Calculated properties

According to DFT-PBEsol, a substitutional Ag impurity at the Ni site in half-Heusler ScNiSb in F-43m (x_Ag = 12.5%) (remark: doubtful) has a net magnetic moment of the simulation cell (spin only) of 0.220 Bohr magnetons and a largest atomic spin magnetic moment of 0.014 Bohr magnetons.